1. Al2 As6 Ga3 In1 (P31m, trigonal): PET-MAD-S 1.6 (machine-learned potential) E_f -0.5 eV/atom
2. F6 Hf1 Zn1 (Fm-3m, cubic), chromium-for-zinc substitution, site fraction 1/4: GGA-PBE calculated maximum bandgap in the neighbourhood of the Fermi energy 3.765 eV, calculated gap between the highest occupied and lowest unoccupied levels 0.000 eV